Simulation summary

Within LAK on r2SCAN geometries, a Zn atom (bonded to 4 O; 3.85 Å from the defect) at an O vacancy holding one H (charge -1; as H on metal; the missing O was bonded to 2 In and 2 Ga; nearest metals Ga at 1.8 Å, Ga at 2.3 Å, In at 2.5 Å, Zn at 3.4 Å and In at 3.5 Å) in amorphous InGaZnO4 (cooled at 270 K/ps) (remark: such values missed their lab check; a learned potential made the glass; the structure isn't a minimum in HSE06; it may ionize in a larger cell; metals trap two of the electrons, and in HSE06 such forms are almost never as stable as charge +1; includes a lasting rearrangement of the glass) is found to have a QCC C_Q for Zn-67 of 19.8 MHz.